DFT results

According to LAK ΔSCF on r2SCAN geometries, the nearest metal to an H on metal at an O vacancy holding one H (charge +1) in a-InGaZnO (In:Ga:Zn = 10:1:1) (remark: not checked against measurements; a learned potential made the glass) has a scatter (1σ) of the core-level In 3d binding-energy shift (over 11 sites where that is In) of 0.18 eV. At the r2SCAN ΔSCF level, a metal with a share of the trapped electrons at interstitial H (charge -1; with two electrons trapped on metals) in a-InGaZnO4 (cooling rate 270 K/ps) (remark: not checked against measurements; a learned potential made the glass; some sites may ionize in a larger cell; some sites aren't minima in HSE06; some sites include a lasting rearrangement of the glass; most sites are probably less stable than at charge +1) shows a scatter (1σ) of the core-level In 3d binding-energy shift (over 35 sites where that is In) of 0.26 eV. At the HSE06 ΔSCF on r2SCAN geometries level, the metal atom (of those within 4 Å) whose 1s level changes most at an O vacancy (charge +2) in a-In-Zn-O (cation ratio In:Zn = 1:2) (remark: not checked against measurements; a learned potential made the glass; some sites aren't minima in HSE06; some sites include a lasting rearrangement of the glass) shows a scatter (1σ) of the core-level In 3d binding-energy shift (over 4 sites where that is In) of 0.22 eV. According to HSE06 ΔSCF on r2SCAN geometries, the metal atom (of those within 4 Å) whose 1s level changes most at interstitial H (charge +1) in amorphous In-Ga-Zn oxide (In:Ga:Zn = 2:1:2) (remark: not checked against measurements; a learned potential made the glass; some sites include a lasting rearrangement of the glass) has a scatter (1σ) of the core-level In 3d binding-energy shift (over 6 sites where that is In) of 0.19 eV. According to r2SCAN ΔSCF, the nearest metal to an H on metal at interstitial H (charge -1) in a-InGaZnO (In:Ga:Zn = 4:1:1) (remark: not checked against measurements; a learned potential made the glass; some sites aren't minima in HSE06; some sites include a lasting rearrangement of the glass; most sites probably have a lower form) has a scatter (1σ) of the core-level In 3d binding-energy shift (over 11 sites where that is In) of 0.18 eV. According to r2SCAN ΔSCF, a metal with a share of the trapped electrons at an O vacancy holding one H (charge -1; with two electrons trapped on metals) in a-In-Zn-O (cation ratio In:Zn = 1:3) (remark: not checked against measurements; a learned potential made the glass; most sites may ionize in a larger cell; some sites include a lasting rearrangement of the glass; most sites are probably less stable than at charge +1) has a scatter (1σ) of the core-level In 3d binding-energy shift (over 5 sites where that is In) of 0.22 eV and a scatter (1σ) of the core-level Zn 2p binding-energy shift (over 10 sites where that is Zn) of 0.31 eV. According to HSE06 ΔSCF on r2SCAN geometries, the nearest metal to an H on metal at an O vacancy holding one H (charge +1) in a-InGaZnO (In:Ga:Zn = 3:1:1) (remark: not checked against measurements; a learned potential made the glass; some sites include a lasting rearrangement of the glass) has a scatter (1σ) of the core-level In 3d binding-energy shift (over 5 sites where that is In) of 0.19 eV. At the LAK ΔSCF on r2SCAN geometries level, the nearest metal to an H on metal at interstitial H (charge -1) in a-In-Zn-O (cation ratio In:Zn = 5:1) (remark: not checked against measurements; a learned potential made the glass; some sites include a lasting rearrangement of the glass; most sites probably have a lower form) shows a scatter (1σ) of the core-level In 3d binding-energy shift (over 7 sites where that is In) of 0.39 eV. According to r2SCAN ΔSCF, a metal with a share of the trapped electrons at interstitial H (charge -1; with two electrons trapped on metals) in a-In-Zn-O (cation ratio In:Zn = 1:5) (remark: not checked against measurements; a learned potential made the glass; most sites may ionize in a larger cell; some sites include a lasting rearrangement of the glass; most sites are probably less stable than at charge +1) has a scatter (1σ) of the core-level In 3d binding-energy shift (over 5 sites where that is In) of 0.24 eV and a scatter (1σ) of the core-level Zn 2p binding-energy shift (over 10 sites where that is Zn) of 0.27 eV. According to LAK ΔSCF on r2SCAN geometries, a metal with a share of the trapped electrons at an O vacancy holding one H (charge -1; with two electrons trapped on metals) in a-InGaZnO (In:Ga:Zn = 1:1:2) (remark: not checked against measurements; a learned potential made the glass; most sites may ionize in a larger cell; most sites include a lasting rearrangement of the glass; most sites are probably less stable than at charge +1) has a scatter (1σ) of the core-level In 3d binding-energy shift (over 14 sites where that is In) of 0.25 eV. According to r2SCAN ΔSCF, the nearest metal to an H on metal at interstitial H (charge -1) in non-crystalline In2O3 (remark: not checked against measurements; a learned potential made the glass; some sites include a lasting rearrangement of the glass; most sites probably have a lower form) has a scatter (1σ) of the core-level In 3d binding-energy shift (over 16 sites where that is In) of 0.19 eV. According to LAK ΔSCF on r2SCAN geometries, a metal with a share of the trapped electrons at interstitial H (charge -1; with two electrons trapped on metals) in amorphous In-Ga-Zn oxide (In:Ga:Zn = 5:1:6) (remark: not checked against measurements; a learned potential made the glass; most sites may ionize in a larger cell; some sites aren't minima in HSE06; most sites include a lasting rearrangement of the glass; most sites are probably less stable than at charge +1) has a scatter (1σ) of the core-level In 3d binding-energy shift (over 17 sites where that is In) of 0.18 eV and a scatter (1σ) of the core-level Zn 2p binding-energy shift (over 7 sites where that is Zn) of 0.33 eV. At the LAK ΔSCF on r2SCAN geometries level, a metal with a share of the trapped electrons at an O vacancy holding one H (charge -1; with two electrons trapped on metals) in a-InGaZnO (In:Ga:Zn = 2:1:1) (remark: not checked against measurements; a learned potential made the glass; most sites may ionize in a larger cell; some sites aren't minima in HSE06; some sites include a lasting rearrangement of the glass; most sites are probably less stable than at charge +1) shows a scatter (1σ) of the core-level In 3d binding-energy shift (over 17 sites where that is In) of 0.20 eV. According to HSE06 ΔSCF on r2SCAN geometries, the metal atom (of those within 4 Å) whose 1s level changes most at an O vacancy (charge +2) in a-InGaZnO (In:Ga:Zn = 1:1:4) (remark: not checked against measurements; a learned potential made the glass; some sites include a lasting rearrangement of the glass) has a scatter (1σ) of the core-level In 3d binding-energy shift (over 4 sites where that is In) of 0.12 eV and a scatter (1σ) of the core-level Zn 2p binding-energy shift (over 11 sites where that is Zn) of 0.37 eV. According to HSE06 ΔSCF on r2SCAN geometries, the metal atom (of those within 4 Å) whose 1s level changes most at an O vacancy (charge +2) in amorphous In-Ga-Zn oxide (In:Ga:Zn = 2:1:3) (remark: not checked against measurements; a learned potential made the glass) has a scatter (1σ) of the core-level In 3d binding-energy shift (over 4 sites where that is In) of 0.29 eV. According to LAK ΔSCF on r2SCAN geometries, the nearest metal to an H on metal at an O vacancy holding one H (charge +1) in a-InGaZnO (In:Ga:Zn = 3:1:2) (remark: not checked against measurements; a learned potential made the glass; some sites aren't minima in HSE06; some sites include a lasting rearrangement of the glass) has a scatter (1σ) of the core-level In 3d binding-energy shift (over 9 sites where that is In) of 0.20 eV.